Formula; Symmetry; Case; Method; Remark; Result
Ca5MgS6; C2/m; -; r²SCAN; -; volume 22.3 Å³/atom
Y3Sc5N8; Cm; arsenic dopant on a nitrogen site (site 4 of 8), 1-in-16 replacement; HSE; -; "theoretical widest gap near the Fermi level 0.595 eV; theoretical gap between filled and empty levels 0.595 eV"
Ta2VPd9; P4/mmm; neutral nitrogen in an interstitial position, supercell of 24 atoms; r²SCAN; not the ground state; "spin polarisation near the Fermi level 23.04 %; net spin moment of the cell 3.915 μB"
Bi4SeTe5; P2/m; -; HSE06+D3; -; volume 33.6 Å³/atom
Pb6Te3Se2S; Pmm2; -; r2SCAN+rVV10; doubtful: the cell and its end members may not have kept one structure; energy of mixing from Pb2TeSe and Pb2TeS in the Pmmm structure 3.21 meV/atom
Ta4PtNi; -; (101) thin film, ~8 Å thick; GGA-PBEsol; -; work function 4.45 eV
GaB4P5; Imm2; Al substituting for B (site 1 of 2), 1 in 12; HSE; -; "theoretical widest gap near the Fermi level 1.106 eV; theoretical gap between filled and empty levels 1.106 eV"
ordered Cs0.5K0.5NaTe0.75Se0.25; Pm; -; LAK; doubtful: it includes the strain energy of another functional's geometry; energy of mixing from CsKNa2Te2 and CsKNa2Se2 in the P21/m structure 13.13 meV/atom